Computed values

* tetragonal Ta4N5 in I4/m: r2SCAN+rVV10 compression modulus 319 GPa
* tetragonal MgBeSi2P4 in I-42m: r2SCAN+rVV10 compression modulus 91 GPa